First-principles data

TM predicts that Mo substituting for Hf in Hf2S [P-3m1] (1 in 18) has a near-Fermi-level density of states (DOS, window half-width ≈ 0.4 eV) of 0.425 states/eV per atom.